Simulation summary

PBEsol ΔSCF on r²SCAN+rVV10 geometries gives a surface Si atom (bonded to 3 Si, and to F of the adsorbate; 0.3 Å below the adsorbate-free surface's top heavy atom; one of 3 alike) beside reacted SF6 (split into F3S (on Si) and 3 × F (on Si)) on bare Si(100), with buckled dimers (p(2×2)) (coverage 0.85 per nm²) (remark: its lab check passed, but had no case like this; other products may be lower) a Si 2p3/2 core ionization energy (relative to the vacuum level of the surface with no adsorbate, calibrated using one experimental peak) of 105.42 eV and a binding energy offset of the silicon 2p3/2 photoemission peak from the substrate's own peak of 1.08 eV.
PBEsol ΔSCF on r²SCAN+rVV10 geometries predicts that a surface Si atom (bonded to 3 Co, and to O of the adsorbate; 0.1 Å above the adsorbate-free surface's top heavy atom) beside intact adsorbed HCHO on uncovered (111) face of CoSi₂ with a terminal silicon–cobalt–silicon trilayer (0.91 nm⁻² coverage) (remark: its lab check passed, but had no case like this) has a Si 2p3/2 core-level binding energy relative to E_F (calibrated against one experimental peak) of 99.73 eV and a binding energy offset of the silicon 2p3/2 photoemission peak from the substrate's own peak of 0.15 eV.
r²SCAN ΔSCF on r²SCAN+rVV10 geometries predicts that a surface Si atom (bonded to 3 O, and to Cl of the adsorbate; 1.5 Å below the adsorbate-free surface's top heavy atom) beside reacted ZrCl4 (split into Cl3Zr (on O) and Cl (on Si)) on dried amorphous SiO₂ surface with strained, exposed Si and a free OH density of 1.4 nm⁻² (0.69 nm⁻² coverage) (remark: its lab check passed, but had no case like this; one small patch, and a learned potential made the glass; the surface is metastable, as it has a lower form; other products may be lower) has a Si 2p3/2 core ionization energy (relative to the vacuum level of the surface with no adsorbate, calibrated using one experimental peak) of 109.17 eV, a binding energy offset of the silicon 2p3/2 photoemission peak from the substrate's own peak of 0.36 eV, a Si 2p3/2 CLS in the initial-state approximation, relative to the substrate peak of 0.48 eV and a core-hole screening contribution to the Si 2p3/2 BE shift relative to the substrate signal of -0.12 eV.
PBEsol ΔSCF on r²SCAN+rVV10 geometries predicts that a surface Si atom (bonded to 3 N and H; 0.3 Å below the adsorbate-free surface's top heavy atom) beside intact adsorbed SiH4 on bare β-Si3N4(0001) (coverage 0.67 per nm²) (remark: its lab check passed, but had no case like this; the surface is metastable, as it has a lower form; at best metastable, as a reacted form is lower) has a Si 2p3/2 core ionization energy (relative to the vacuum level of the surface with no adsorbate, calibrated using one experimental peak) of 106.82 eV and a binding energy offset of the silicon 2p3/2 photoemission peak from the substrate's own peak of 0.09 eV.
r²SCAN ΔSCF on r²SCAN+rVV10 geometries predicts that a surface Si atom (bonded to 4 Ni and Si, and to Cl of the adsorbate; 0.1 Å above the adsorbate-free surface's top heavy atom) beside reacted SiHCl3 (split into Cl2HSi (on Ni and Si) and Cl (on Si)) on bare NiSi(010), in the setting Pnma, whose b is the shortest axis (coverage 0.89 per nm²) (remark: its lab check passed, but had no case like this; the thin slab distorts; the surface is metastable, as it has a lower form; other products may be lower) has a Si 2p3/2 core-level binding energy relative to E_F (calibrated against one experimental peak) of 99.87 eV, a binding energy offset of the silicon 2p3/2 photoemission peak from the substrate's own peak of 0.31 eV, a Si 2p3/2 CLS in the initial-state approximation, relative to the substrate peak of 0.22 eV and a core-hole screening contribution to the Si 2p3/2 BE shift relative to the substrate signal of 0.09 eV.